Computed values

Calculations on Ni₇Zn₃ (C2/m, No. 12) with optB88-vdW yield a DOS within ~0.2 eV of EF of 0.936 states/eV per atom, a spin polarization P close to the Fermi level of -32.16 % and a largest atomic spin magnetic moment of 0.291 Bohr magnetons. With r2SCAN+rVV10, we obtain for Ga₂Sn₂Bi (I4/mmm, No. 139) a DOS within ~0.2 eV of EF of 0.557 states/eV per atom. With HSE12s, we obtain for the (101̄0) surface of Zr₂V₃Ir (P6₃/mmc, No. 194) (d_slab = 4.4 Å) a DOS within ~0.2 eV of EF of 0.682 states/eV per atom. Calculations on the (100) surface of MgHfZn (P4/nmm, No. 129) (d_slab = 8.0 Å) with GGA-PBEsol yield a DOS within ~0.2 eV of EF of 0.716 states/eV per atom. Calculations on AgCu₉ (C2/m, No. 12) with GGA-PBEsol yield a DOS within ~0.2 eV of EF of 0.301 states/eV per atom, an arithmetic mean of the Voigt and Reuss shear moduli of 54.80 GPa, a modulus of elasticity (Hill average) of 147.7 GPa, a Poisson's ratio (Hill) of 0.347, a polycrystalline longitudinal elastic wave velocity vl of 4.967 km/s and a transverse acoustic velocity vT in polycrystalline form of 2.401 km/s. With GGA-PBEsol, we obtain for Hf₂Ti₂BiSb (I4mm, No. 107) a DOS within ~0.2 eV of EF of 0.608 states/eV per atom. With r²SCAN, we obtain for the (001) surface of ZrRh8Sb2 (Immm) (6.1 Å film) a DOS within ~0.2 eV of EF of 1.236 states/eV per atom. Calculations on the (100) surface of TaNiP (Pnma, No. 62) (d_slab = 6.0 Å) with r²SCAN yield a DOS within ~0.2 eV of EF of 0.713 states/eV per atom. With GGA-PBEsol, we obtain for FeCo₃Ni₂ (C2/m, No. 12) a DOS within ~0.2 eV of EF of 1.055 states/eV per atom, a spin polarization P close to the Fermi level of -68.86 %, an arithmetic mean of the Voigt and Reuss shear moduli of 97.14 GPa, a modulus of elasticity (Hill average) of 255.4 GPa, a largest atomic spin magnetic moment of 2.576 Bohr magnetons and a Poisson's ratio (Hill) of 0.315. With r²SCAN, we obtain for the (100) surface of ZrNiCuSi₂ (I4̄m2, No. 119) (d_slab = 3.7 Å) a DOS within ~0.2 eV of EF of 0.449 states/eV per atom. With r²SCAN, we obtain for YPdZn (P6̄2m, No. 189) a DOS within ~0.2 eV of EF of 0.686 states/eV per atom. Calculations on Nb₂Au (P4/nmm, No. 129) with HSE06 yield a DOS within ~0.2 eV of EF of 0.591 states/eV per atom.